{"formula": "Th4Si2AsSe", "sg": "I4/mmm", "xc": "r2SCAN+rVV10", "interband ε2 (3 eV)": 13, "interband ε2 (5 eV)": 7.2}
{"formula": "Ba4BiSn3O12", "sg": "Im-3m", "xc": "r2SCAN", "interband ε2 (3 eV)": 3.3, "interband ε2 (5 eV)": 1.6}